Computed values

TiN(001)/a-SiO₂/TiN(001) stack with 1.7 excess O nm⁻² and an interstitial H, embedded 3.2 Å in the electrode at interface 1, 8.6×10¹³ cm⁻² by DFT-r2SCAN (remark: one site in one model; not checked against measurements) → formation energy with E_F at the electrode Fermi level, relative to H₂ molecules 2.29 eV
Si on Hf's site in a stack of amorphous HfO2 and amorphous SiO2 between TiN(001) electrodes with 1.7 more O per nm², 3.4 Å from the electrode's outer plane at interface 1 (with the amorphous HfO2), in the amorphous HfO2, at a site bonded to 1 N + 6 O, 8.6×10¹³ per cm² by LAK (remark: one site in one model; not checked against measurements) → defect formation energy at the Fermi level of the electrode, relative to Si and hcp Hf 3.19 eV
O site occupied by F in a stack of amorphous ZrO₂ between two TiN(001) contacts, interface 1, 2.0 Å from the electrode's outermost plane, site bonded to 1 Ti and 3 Zr, 8.6×10¹³ /cm² by DFT-r2SCAN (remark: one site in one model; includes another atom's leaving its site; includes a wider rearrangement of the stack; not checked against measurements) → E_form (E_F = electrode Fermi level, μ referenced to molecular F₂ and O₂) -0.63 eV
oxygen vacancy in TiN(001)/a-HfO₂/TiN(001) stack with oxygen content raised by 5.2 atoms per nm², in the a-HfO₂ dielectric, 4.2 Å from the terminating plane of the electrode at interface 1, first shell of 4 Hf, density per area 8.6×10¹³ cm⁻² by DFT-r2SCAN (remark: one site in one model; includes a wider rearrangement of the stack; not checked against measurements) → formation energy with E_F at the electrode Fermi level, relative to O₂ molecules 3.60 eV, energy change for transferring the O from this site into the electrode in place of an inner N, which shifts towards or into the interface (negative when favourable) 4.09 eV, relocation energy of oxygen from this site to the nearest interface (negative if favorable) 1.77 eV
interstitial H in a stack of orthorhombic Hf0.5Zr0.5O2 between TiN(111) electrodes, 8.0 Å from the electrode's outer plane at interface 1, in the orthorhombic Hf0.5Zr0.5O2, 6.3×10¹³ per cm² by DFT-r2SCAN (remark: one site in one model; includes a wider rearrangement of the stack; far spins add noise; only one void was searched; not checked against measurements) → formation energy with E_F at the electrode Fermi level, relative to H₂ molecules 0.36 eV
interstitial C in a stack of amorphous HfO2 between Ru(0001) electrodes, 1.0 Å from the electrode's outer plane at interface 1, 10.5×10¹³ per cm² by DFT-PBEsol (remark: one site in one model; not checked against measurements) → formation energy at the electrode's Fermi level (against graphite) 0.01 eV
an O vacancy in a stack of amorphous HfO2 between Ti3AlC(001) electrodes, 1.8 Å from the electrode's outer plane at interface 1, at a site bonded to 1 Al + 2 Hf, 7.2×10¹³ per cm² by DFT-PBEsol (remark: one site in one model; not checked against measurements) → formation energy with E_F at the electrode Fermi level, relative to O₂ molecules 5.31 eV, E_scav(O), this site → interstitial in the electrode interior (negative = exothermic) 0.97 eV, scavenging energy for moving this site's O into an existing C vacancy in the electrode (negative = favourable) -0.64 eV, relocation energy of oxygen from this site to the nearest interface (negative if favorable) 0.56 eV
O vacancy in an a-Al₂O₃ stack contacted on both sides by TaN(001) electrodes, interface 2, 2.1 Å from the electrode's outermost plane, site bonded to 3 Al and 1 Ta, 8.0×10¹³ /cm² by LAK (remark: one site in one model; the defect moves or rebonds away from this site; not checked against measurements) → formation energy with E_F at the electrode Fermi level, relative to O₂ molecules 3.98 eV, relocation energy of oxygen from this site to the nearest interface (negative if favorable) -1.53 eV
oxygen vacancy in a metal-insulator-metal structure with amorphous HfO₂ and W(110) electrodes, interface 1, 1.2 Å from the electrode's outermost plane, site bonded to 1 Hf and 3 W, 8.8×10¹³ /cm² by DFT-HSE06 (remark: one site in one model; not checked against measurements) → formation energy with E_F at the electrode Fermi level, relative to O₂ molecules 3.99 eV, E_scav(O), this site → interstitial in the electrode interior (negative = exothermic) 4.50 eV, relocation energy of oxygen from this site to the nearest interface (negative if favorable) -0.38 eV
interstitial H in a stack of monoclinic HfO2(010) between Pt(111) electrodes, 1.7 Å from the electrode's outer plane at interface 1, 9.4×10¹³ per cm² by DFT-r2SCAN (remark: one site in one model; not checked against measurements) → formation energy with E_F at the electrode Fermi level, relative to H₂ molecules -0.30 eV
La doping on the Al site in an amorphous Al₂O₃ capacitor stack with Mo(110) electrodes on both sides, in the a-Al₂O₃ dielectric, 8.5 Å from the terminating plane of the electrode at interface 1, first shell of 4 O, density per area 8.9×10¹³ cm⁻² by LAK (remark: one site in one model; includes a wider rearrangement of the stack; not checked against measurements) → formation energy at the electrode's Fermi level (against double hcp La and fcc Al) -1.57 eV
TaN(001)/a-HfO₂/TaN(001) stack with 4.8 excess O nm⁻² and an interstitial H, 9.6 Å from the electrode's outer plane at interface 1, in the amorphous HfO₂, 8.0×10¹³ per cm² by LAK (remark: one site in one model; includes a wider rearrangement of the stack; only one void was searched; not checked against measurements) → formation energy with E_F at the electrode Fermi level, relative to H₂ molecules -0.25 eV
interstitial H in a TaC(001)/m-HfO₂(001)/TaC(001) stack, embedded 3.8 Å in the electrode at interface 2, 7.5×10¹³ cm⁻² by LAK (remark: one site in one model; not checked against measurements) → formation energy with E_F at the electrode Fermi level, relative to H₂ molecules 1.99 eV
H substituting for O in a Mo(110)/monoclinic HfO₂(010)/Mo(110) stack, interface 1, 1.8 Å from the electrode's outermost plane, site bonded to 2 Hf and 2 Mo, 9.4×10¹³ /cm² by DFT-r2SCAN (remark: one site in one model; the defect moves or rebonds away from this site; not checked against measurements) → E_form (E_F = electrode Fermi level, μ referenced to molecular H₂ and O₂) 3.98 eV
F on O's site in a stack of orthorhombic Hf0.5Zr0.5O2 between W(001) electrodes with 6.0 more O per nm², interface 2, 1.9 Å from the electrode's outermost plane, site bonded to 1 Hf and 2 W, 7.5×10¹³ /cm² by DFT-PBEsol (remark: one site in one model; not checked against measurements) → E_form (E_F = electrode Fermi level, μ referenced to molecular F₂ and O₂) -0.05 eV
O site occupied by N in a stack of amorphous SiO₂ between two Ru(0001) contacts with an extra 1.1 O per nm², in the a-SiO₂ dielectric, 4.4 Å from the terminating plane of the electrode at interface 1, first shell of 2 Si, density per area 10.5×10¹³ cm⁻² by LAK (remark: one site in one model; not checked against measurements) → E_form (E_F = electrode Fermi level, μ referenced to molecular N₂ and O₂) 4.83 eV
O site occupied by F in a stack of amorphous Al₂O₃ between two W(110) contacts with an extra 6.2 O per nm², in the a-Al₂O₃ dielectric, 8.6 Å from the terminating plane of the electrode at interface 1, first shell of 3 Al, density per area 8.8×10¹³ cm⁻² by LAK (remark: one site in one model; a lone defect's would differ; not checked against measurements) → E_form (E_F = electrode Fermi level, μ referenced to molecular F₂ and O₂) 0.83 eV
Ti on Si's site in a stack of amorphous SiO2 between Mo(110) electrodes with 1.8 more O per nm², 2.5 Å from the electrode's outer plane at interface 1, at a site bonded to 4 O, 8.9×10¹³ per cm² by LAK (remark: one site in one model; includes another atom's leaving its site; includes a wider rearrangement of the stack; not checked against measurements) → formation energy at the electrode's Fermi level (against hcp Ti and Si) -1.67 eV
interstitial O in a stack of amorphous Ta2O5 between TiN(001) electrodes with 5.2 more O per nm², 2.3 Å inside the electrode from interface 1, 8.6×10¹³ per cm² by DFT-r2SCAN (remark: one site in one model; the defect moves or rebonds away from this site; includes a wider rearrangement of the stack; not checked against measurements) → formation energy with E_F at the electrode Fermi level, relative to O₂ molecules 0.17 eV
O vacancy in an a-Al₂O₃ stack contacted on both sides by TiN(001) electrodes, in the a-Al₂O₃ dielectric, 3.5 Å from the terminating plane of the electrode at interface 2, first shell of 3 Al, density per area 8.6×10¹³ cm⁻² by LAK (remark: one site in one model; not checked against measurements) → formation energy with E_F at the electrode Fermi level, relative to O₂ molecules 6.37 eV, energy change for transferring the O from this site into the electrode in place of an inner N, which shifts towards or into the interface (negative when favourable) 6.94 eV, scavenging energy for moving this site's O into an existing N vacancy in the electrode (negative = favourable) 1.87 eV, relocation energy of oxygen from this site to the nearest interface (negative if favorable) 1.69 eV
an O vacancy in a stack of amorphous SiO2 between W(110) electrodes with 1.8 more O per nm², 5.7 Å from the electrode's outer plane at interface 1, in the amorphous SiO2, at a site bonded to 2 Si, 8.8×10¹³ per cm² by DFT-HSE06 (remark: one site in one model; not checked against measurements) → formation energy with E_F at the electrode Fermi level, relative to O₂ molecules 5.22 eV, E_scav(O), this site → interstitial in the electrode interior (negative = exothermic) 6.08 eV, relocation energy of oxygen from this site to the nearest interface (negative if favorable) 1.21 eV